Calculated properties

compound, system, functional, remark, result
clean amorphous InGaZnO₄ surface, "Si atom (bonded to 3 Cl, and to O of the surface) of intact adsorbed SiHCl3, coverage = 0.86/nm2", r2SCAN+rVV10, "one small patch, and a learned potential made the glass; partly dissociated, with a bond stretched by over 18%; at best metastable, as a reacted form is lower", shortest bond length Si-Cl 2.02 Å; longest bond length Si-Cl 2.21 Å; bond length Si-O (to the surface) 1.65 Å; height above the adsorbate-free surface's top heavy atom -0.1 Å
β-Si₃N₄(0001) slab terminated by 6.0 NH₂ and 6.0 NH per square nanometer of surface, "Si atom (bonded to 3 Cl and Si) of intact adsorbed Si2Cl6, coverage = 0.67/nm2", r2SCAN+rVV10, -, shortest bond length Si-Cl 2.04 Å; longest bond length Si-Cl 2.07 Å; bond length Si-Si 2.37 Å; height above the adsorbate-free surface's top heavy atom 3.1 Å
"TiSi₂(001) (Strukturbericht C54, clean surface)", "Si atom (bonded to 3 Cl and Si, and to Si of the surface) of intact adsorbed Si2Cl6, coverage = 0.64/nm2", r2SCAN+rVV10, "the thin slab distorts; the surface is metastable, as it has a lower form; partly dissociated, with a bond stretched by over 18%; at best metastable, as a reacted form is lower; a bond of the surface opens", shortest bond length Si-Cl 2.09 Å; longest bond length Si-Cl 2.45 Å; bond length Si-Si 2.44 Å; bond length Si-Si (to the surface) 2.39 Å; height above the adsorbate-free surface's top heavy atom 2.4 Å
"hydroxylated monoclinic HfO2(-111), with 2.3 terminal OH and 2.3 bridging OH per nm²", "Si atom (in Cl5Si2; bonded to 2 Cl and Si, and to 2 O of the surface) of the adsorbed product of the step O-H* + Si2Cl6 → O-Si(SiCl3)Cl2* + HCl (SiCl3 = trichlorosilyl), coverage 0.76 per nm²", r2SCAN+rVV10, the product may have lower forms, shortest bond length Si-Cl 2.22 Å; longest bond length Si-Cl 2.24 Å; bond length Si-Si 2.35 Å; shortest bond length Si-O (to the surface) 1.64 Å; longest bond length Si-O (to the surface) 1.76 Å; height above the adsorbate-free surface's top heavy atom 0.6 Å
(0001) face of ruthenium with 25% of its hcp hollows filled by oxygen in a 2×2 superstructure, "Si atom (in Cl2Si; bonded to 2 Cl, and to O and Ru of the surface) of reacted SiHCl3 (split into Cl2Si (on O and Ru), H (on Ru) and Cl (on Ru)), coverage = 0.99/nm2", r2SCAN+rVV10, other products may be lower, shortest bond length Si-Cl 2.05 Å; longest bond length Si-Cl 2.19 Å; bond length Si-O (to the surface) 1.61 Å; bond length Si-Ru (to the surface) 2.38 Å; height above the adsorbate-free surface's top heavy atom 1.0 Å
clean Rh(111), "Si atom (bonded to 4 Cl) of intact adsorbed SiCl4, coverage = 1.01/nm2", r2SCAN+rVV10, "at best metastable, as a reacted form is lower", shortest bond length Si-Cl 2.02 Å; longest bond length Si-Cl 2.03 Å; height above the adsorbate-free surface's top heavy atom 3.5 Å
bare RuAl(110), "Si atom (in Cl2Si; bonded to 2 Cl, and to 2 Ru of the surface) of reacted SiHCl3 (split into Cl2Si (on Ru), H (on Ru) and Cl (on Al and Ru)), coverage 1.00 per nm²", r2SCAN+rVV10, other products may be lower, shortest bond length Si-Cl 2.09 Å; longest bond length Si-Cl 2.10 Å; shortest bond length Si-Ru (to the surface) 2.30 Å; longest bond length Si-Ru (to the surface) 2.39 Å; height above the adsorbate-free surface's top heavy atom 1.9 Å
bare Si(100) p(2×2) surface with tilted dimers, "Si atom (in Cl5Si2; bonded to 3 Cl and Si) of reacted Si2Cl6 (split into Cl5Si2 (on Si) and Cl (on Si)), coverage = 0.85/nm2", r2SCAN+rVV10, other products may be lower, shortest bond length Si-Cl 2.02 Å; longest bond length Si-Cl 2.09 Å; bond length Si-Si 2.35 Å; height above the adsorbate-free surface's top heavy atom 3.0 Å